DFT results

Compound; Case; Method; Remark; Result
a Ga dangling bond (backed by two As and one O) near the interface of Al2O3 on cation-terminated In0.5Ga0.5As(001); 0.5 Å into the In0.5Ga0.5As from interface 2, the lower cation-terminated (001) face of In0.5Ga0.5As against Al2O3, total charge 0, reaction: Ga-H → bare Ga + H in a nearby bond; HSE06; "one path at one site in one model; the bonds that change differ from those named; not checked against measurements"; forward barrier 1.17 eV
Ni(PF3)4 on the Al/Ni-terminated (110) surface of NiAl at an initial Al(CH3) coverage of 4.9 nm⁻²; 1.64 nm² cell; rev-vdW-DF2; -; "Ni-P bond length within the adsorbate 2.10 Å; F-P bond length within the adsorbate 1.58 Å"